With HSE, we obtain for SrAg4Sb2 (R-3m) a mean density of states in a window of roughly ±0.2 eV centred on EF of 0.097 states/eV per atom.
Calculations on ZnPbF6 (R-3) (+3% uniaxial strain along [1-100]) with HSE yield a calculated smallest valence-to-conduction band gap at the same k-point of 4.113 eV, a strain-induced change in total energy of 1.102 meV/atom and a uniaxial tensile stress (negative in compression) of 0.785 GPa.
With HSEsol, we obtain for tetragonal Al2PtPd (P4/mmm, No. 123) a calculated VBM–CBM gap of 0.00 eV.
With DFT-LDA, we obtain for rhombohedral zinc cyanamide (R-3m, No. 166) a CBM effective mass of 0.74 m_e.
Calculations on WOF3 (Cmcm) (+0.8% biaxial strain in the (100) plane) with rVV10 (remark: without LO-TO splitting) yield an ω_max(Γ) of 784 1/cm.
With GGA-PBEsol, we obtain for rhombohedral ordered Mg0.75Cd0.25Se (R-3m, No. 166) (remark: without LO-TO splitting) an ω_max(Γ) of 318 1/cm.
Calculations on CaWO4 (I41/a) (+2% uniaxial strain along [001]) with RS-DDH yield a calculated smallest valence-to-conduction band gap at the same k-point of 6.753 eV.
Calculations on Sr5Ga (P4/mmm) (on the lattice of Ca5Ga) with r²SCAN yield a mean nearest-neighbour (NN) spacing of 3.476 angstrom and a mean first-shell distance at the Sr site of 3.798 angstrom.
Calculations on AlLaNi2As2 (P-3m1) with HSE yield a mean density of states in a window of roughly ±0.2 eV centred on EF of 0.072 states/eV per atom.
Calculations on rhombohedral Ga2Al2P3Sb (R3m, No. 160) with mBEEF yield a mean atomic volume of 22.4 A^3/atom.
Calculations on orthorhombic NbVNi4 (Cmmm, No. 65) with RPA@r2SCAN (remark: doubtful: the cell and its end members may not have kept one structure) yield a ΔE_mix vs. I4/mmm NbNi2 and I4/mmm VNi2 of 0.178 meV/atom.
With AM05, we obtain for trigonal TaWSi2C4 (P3m1, No. 156) a mean density of states in a window of roughly ±0.2 eV centred on EF of 0.305 states/eV per atom.